Calculated properties

Zr2SiGe [Pmn21]; DFT (PBEsol); DOS near EF (about ±0.4 eV) 0.303 states/eV per atom
hexagonal close-packed rhenium, point defect Mo_{Re}, on 1 of 36 sublattice sites; r2SCAN meta-GGA; DOS near EF (about ±0.4 eV) 0.804 states/eV per atom
RuCoNiAl [F-43m], point defect Vac_{Al}×, 32-atom supercell; MS2; DOS near EF (about ±0.4 eV) 0.799 states/eV per atom; spin polarization P close to the Fermi level -10.56 %; M_tot per cell 21.97 Bohr magnetons; maximum spin magnetic moment on a single atom 1.587 Bohr magnetons
FeNi3 [Fm-3m]; DFT-LDA; DOS near EF (about ±0.4 eV) 1.206 states/eV per atom; spin polarization P close to the Fermi level -40.25 %; maximum spin magnetic moment on a single atom 2.606 Bohr magnetons; vs measured: FeNi3 (Cu3Au type (L1_2), Pm-3m): ordered moment 2.97 μB (for Fe, 298 K, neutron diffraction and magnetization)
InVO3 [R32]; r2SCAN meta-GGA; DOS near EF (about ±0.4 eV) 0.196 states/eV per atom; spin polarization P close to the Fermi level 99.30 %; maximum spin magnetic moment on a single atom 1.557 Bohr magnetons
TiVS2Se2 [P3m1]; DFT (PBEsol); DOS near EF (about ±0.4 eV) 0.478 states/eV per atom; spin polarization P close to the Fermi level -7.86 %; maximum spin magnetic moment on a single atom 0.798 Bohr magnetons
Fe7Ru [P-6m2]; r2SCAN+rVV10 (remark: doubtful: the cells may be in different spin or electronic states, so their differences needn't come from the stated change); DOS near EF (about ±0.4 eV) 1.203 states/eV per atom
SnGe [P-3m1]; r2SCAN meta-GGA; DOS near EF (about ±0.4 eV) 0.470 states/eV per atom
TiTaSi4 [Amm2]; DFT (PBE); DOS near EF (about ±0.4 eV) 0.404 states/eV per atom
Zr2W2C3 [R3m]; DFT (PBEsol); DOS near EF (about ±0.4 eV) 0.383 states/eV per atom
Nb2S3Te [Pmn21]; DFT-LDA; DOS near EF (about ±0.4 eV) 0.666 states/eV per atom
AlGa3As4 [Pm-3m]; r2SCAN meta-GGA (remark: doubtful); DOS near EF (about ±0.4 eV) 0.445 states/eV per atom
TiFe [R-3m]; WC; DOS near EF (about ±0.4 eV) 0.388 states/eV per atom
Ga3AsSb2 [P3m1]; DFT-LDA (remark: doubtful); DOS near EF (about ±0.4 eV) 0.047 states/eV per atom
ScSn3 [P63/mmc], Lu substituting for Sc, 25% Lu; rSCAN; DOS near EF (about ±0.4 eV) 0.522 states/eV per atom
Al3N2P [P3m1], Cd substituting for Al (next to 1 N), 16.7% Cd; AM05; DOS near EF (about ±0.4 eV) 0.167 states/eV per atom